formula, space group, method, surface energy σ [J m-2]
La5YTi6Sb6O36(100) surface, "C2, #5", r2SCAN meta-GGA, 1.23
chalcopyrite BeCN2(110) surface, "I-42d, #122", r2SCAN meta-GGA, 1.80